DFT results

Compound	Symmetry	Theory	Remark	Result	measured
Ni2Te3O8	C2/c, #15	r²SCAN+U	-	C44 34.2 GPa; C55 47.6 GPa; C66 27.6 GPa; C15 -2.4 GPa; C25 3.1 GPa; C35 -8.6 GPa	-
SrYPd2In4	Amm2, #38	r2SCAN	-	C44 22.4 GPa; C55 34.9 GPa; C66 59.3 GPa	-
CoNi2	I4/mmm, #139	r2SCAN	-	C11 425 GPa; C12 76.6 GPa; C13 172 GPa; C33 324 GPa; C44 148 GPa; C66 38.8 GPa	-
TlZrPS5	P-1, #2	r²SCAN+rVV10	-	C44 8.8 GPa; C55 8.4 GPa; C66 8.0 GPa; C14 4.3 GPa; C15 1.0 GPa; C16 2.6 GPa	-
LiHgPaCl6	P-31c, #163	r²SCAN+rVV10	-	C11 20.0 GPa; C12 8.0 GPa; C13 3.6 GPa; C33 6.9 GPa; C44 2.2 GPa; C15 1.2 GPa	-
Sc5SnTe5	C2/m	r²SCAN+rVV10	-	C44 27.3 GPa; C55 46.3 GPa; C66 27.0 GPa; C15 -13.6 GPa; C25 0.5 GPa; C35 14.2 GPa	-
LiEuP4O12	C2/c	r2SCAN	-	C11 124 GPa; C12 11.6 GPa; C13 39.6 GPa; C22 122 GPa; C23 33.9 GPa; C33 111 GPa	-
Cr(PO4)F	C2/c, #15	r²SCAN+U	-	C46 -12.5 GPa	-
ZrCu2Ga2	I4/mmm, #139	r2SCAN	-	C11 178 GPa; C12 98.4 GPa; C13 112 GPa; C33 184 GPa; C44 62.0 GPa; C66 72.2 GPa	-
SrCaZr2O6	Cmmm, #65	r2SCAN	-	C44 99.6 GPa; C55 87.3 GPa; C66 73.9 GPa	-
PtGeSeS2	C2/m, #12	r²SCAN+rVV10	-	C44 16.6 GPa; C55 6.7 GPa; C66 6.9 GPa; C15 0.8 GPa; C25 0.5 GPa; C35 1.2 GPa	-
V2CrFe	Fm-3m	r2SCAN	-	C11 259 GPa; C12 39.6 GPa; C44 87.6 GPa	-
Rh4Ge3Sb	Pm	r2SCAN	-	C44 76.9 GPa; C55 84.0 GPa; C66 95.0 GPa; C15 -4.6 GPa; C25 -4.1 GPa; C35 9.9 GPa	-
full-Heusler Co2ZrGa	-	r2SCAN	-	C11 253 GPa; C12 103 GPa; C44 100 GPa	-
BaTaF7	P21/m, #11	r2SCAN	-	C11 56.3 GPa; C12 34.3 GPa; C13 25.4 GPa; C22 98.3 GPa; C23 33.5 GPa; C33 85.1 GPa	-
BaLaCl5	C2/c, #15	r²SCAN+rVV10	-	C11 72.8 GPa; C12 27.6 GPa; C13 33.2 GPa; C22 70.1 GPa; C23 28.3 GPa; C33 56.4 GPa	-
C54 TiGe2	Fddd	r2SCAN	-	C11 239 GPa; C12 22.6 GPa; C13 89.0 GPa; C22 245 GPa; C23 42.6 GPa; C33 332 GPa	-
Ti5Co4Ir	P4/mmm, #123	r2SCAN	-	C11 298 GPa; C12 110 GPa; C13 118 GPa; C33 300 GPa; C44 95.3 GPa; C66 92.9 GPa	-
V2NiPd	P4/mmm, #123	r2SCAN	-	C11 219 GPa; C12 169 GPa; C13 142 GPa; C33 336 GPa; C44 129 GPa; C66 152 GPa	-
NaICl4	C2/c, #15	r²SCAN+rVV10	elastically unstable	C11 32.4 GPa; C12 4.8 GPa; C13 4.9 GPa; C22 18.4 GPa; C23 1.3 GPa; C33 23.8 GPa	-
FeIr5	Cmmm, #65	r2SCAN	-	C11 524 GPa; C12 221 GPa; C13 247 GPa; C22 510 GPa; C23 226 GPa; C33 521 GPa	-
Fe2Ni5Ga	Fmmm	r2SCAN	-	C44 128 GPa; C55 50.5 GPa; C66 113 GPa	-
spinel MgGa2O4	-	r2SCAN	-	C11 253 GPa; C12 153 GPa; C44 122 GPa	C11 280.18 GPa (spinel, single crystal, 295 K, resonant ultrasound spectroscopy), C12 148 GPa (spinel, single crystal, 295 K, resonant ultrasound spectroscopy), C44 129.9 GPa (spinel, single crystal, 295 K, resonant ultrasound spectroscopy)
YMo16O44	P1, #1	r²SCAN+U	-	C11 72.5 GPa; C12 0.0 GPa; C13 20.4 GPa; C22 72.3 GPa; C23 21.1 GPa; C33 102 GPa	-